Q: What does r2SCAN+rVV10 give for triclinic InHfPSe6 (P-1)?
A: The mass density is 5.83 g/cc, the signed distance to the hull of all other phases (positive above) is 80 meV atom⁻¹ and the cohesive energy is 3.91 eV per atom.

Q: What does r2SCAN+rVV10 give for triclinic GaNbSbO5 (P-1)?
A: The mass density is 6.10 g/cc, the signed distance to the hull of all other phases (positive above) is 49 meV atom⁻¹, the cohesive energy is 5.59 eV per atom and the electronic DOS g(E_F) is 0.02 per eV per atom.

Task: estimate the DFT-r2SCAN result for orthorhombic Ta3N4 (Amm2).
Answer: mass density 13.69 g/cc, signed distance to the hull of all other phases (positive above) 45 meV atom⁻¹, cohesive energy 7.41 eV per atom and electronic DOS g(E_F) 0.19 per eV per atom

Task: estimate the r2SCAN+rVV10 result for orthorhombic PAt3O4 (Cccm).
Answer: mass density 5.42 g/cc, signed distance to the hull of all other phases (positive above) 140 meV atom⁻¹ and electronic DOS g(E_F) 0.28 per eV per atom

Q: What does r2SCAN+U give for Cu3FeRh4O9 (P-6m2)?
A: The mass density is 6.77 g/cc and the signed distance to the hull of all other phases (positive above) is 17 meV atom⁻¹.

Task: estimate the DFT-r2SCAN result for antiperovskite Mn3ZnN (Pm-3m).
Answer: mass density 6.62 g/cc, signed distance to the hull of all other phases (positive above) -32 meV atom⁻¹, cohesive energy 3.56 eV per atom and electronic DOS g(E_F) 0.37 per eV per atom

Q: What does DFT-r2SCAN give for rhombohedral V3Mn3RuGa (R-3m)?
A: The mass density is 7.53 g/cc, the cohesive energy is 4.38 eV per atom and the electronic DOS g(E_F) is 0.60 per eV per atom.

Task: estimate the r2SCAN+rVV10 result for monoclinic Bi2Zn2Mn3In4Te8 (C2).
Answer: mass density 5.82 g/cc, signed distance to the hull of all other phases (positive above) 72 meV atom⁻¹ and cohesive energy 2.97 eV per atom

Q: What does DFT-r2SCAN give for monoclinic ScRu3Au (P21/c)?
A: The mass density is 11.55 g/cc, the signed distance to the hull of all other phases (positive above) is 60 meV atom⁻¹, the cohesive energy is 5.60 eV per atom and the electronic DOS g(E_F) is 0.65 per eV per atom.

Task: estimate the DFT-r2SCAN result for rhombohedral NaRh2NbO6 (R-3) (no spin).
Answer: mass density 5.93 g/cc and cohesive energy 5.32 eV per atom

Task: estimate the r2SCAN+U+rVV10 result for hexagonal NdNi2SbO6 (P63/m).
Answer: mass density 6.88 g/cc and signed distance to the hull of all other phases (positive above) 42 meV atom⁻¹

Q: What does SCAN give for triclinic B14C (P1)?
A: The mass density is 2.48 g/cc.

Task: estimate the r2SCAN+U result for monoclinic Fe2VO5 (C2/c).
Answer: mass density 4.10 g/cc and signed distance to the hull of all other phases (positive above) 50 meV atom⁻¹

Q: What does DFT-r2SCAN give for Cd4TlAs3 (R-3m)?
A: The mass density is 6.98 g/cc, the signed distance to the hull of all other phases (positive above) is 5 meV atom⁻¹, the cohesive energy is 2.03 eV per atom and the electronic DOS g(E_F) is 0.02 per eV per atom.

Task: estimate the DFT-r2SCAN result for tetragonal Cu5MoO4 (P4/mmm).
Answer: mass density 6.25 g/cc, signed distance to the hull of all other phases (positive above) 299 meV atom⁻¹, cohesive energy 4.34 eV per atom and electronic DOS g(E_F) 0.35 per eV per atom

Q: What does r2SCAN+rVV10 give for YBiO (R-3m)?
A: The mass density is 7.35 g/cc, the signed distance to the hull of all other phases (positive above) is 189 meV atom⁻¹, the cohesive energy is 5.55 eV per atom and the electronic DOS g(E_F) is 0.17 per eV per atom.

Task: estimate the DFT-PBEsol result for trigonal SrSn2Sb2As4 (P-3m1).
Answer: mass density 6.15 g/cc, signed distance to the hull of all other phases (positive above) 7 meV atom⁻¹ and electronic DOS g(E_F) 0.06 per eV per atom

Q: What does DFT-r2SCAN give for TiMn2Pd2 (Immm)?
A: The mass density is 8.21 g/cc, the signed distance to the hull of all other phases (positive above) is 44 meV atom⁻¹, the cohesive energy is 4.31 eV per atom and the electronic DOS g(E_F) is 0.64 per eV per atom.

Task: estimate the r2SCAN+U result for tetragonal Fe2O(PO4) (I41/amd).
Answer: mass density 4.11 g/cc and signed distance to the hull of all other phases (positive above) 4 meV atom⁻¹
Experimentally, Fe2O(PO4) (Pnma) has a density of 4.18 g/cm³ (single crystal, direct density measurement).

Task: estimate the DFT-r2SCAN result for tetragonal Zr4TaW2Tc3C5 (P4/mmm).
Answer: mass density 10.43 g/cc, cohesive energy 7.55 eV per atom and electronic DOS g(E_F) 0.176 per eV per atom

Task: estimate the r2SCAN+rVV10 result for GeSb2S7 (P1).
Answer: mass density 3.49 g/cc, signed distance to the hull of all other phases (positive above) 58 meV atom⁻¹ and cohesive energy 3.34 eV per atom

Q: What does r2SCAN+rVV10 give for LaGeO2(PO4) (P21)?
A: The mass density is 4.84 g/cc, the signed distance to the hull of all other phases (positive above) is 182 meV atom⁻¹ and the cohesive energy is 5.90 eV per atom.

Task: estimate the r2SCAN+rVV10 result for triclinic ZnAu3GaSe4 (P1).
Answer: mass density 8.12 g/cc, signed distance to the hull of all other phases (positive above) 147 meV atom⁻¹ and cohesive energy 3.27 eV per atom

Task: estimate the r2SCAN+U result for triclinic Ti5O8 (P1).
Answer: mass density 3.91 g/cc and signed distance to the hull of all other phases (positive above) 126 meV atom⁻¹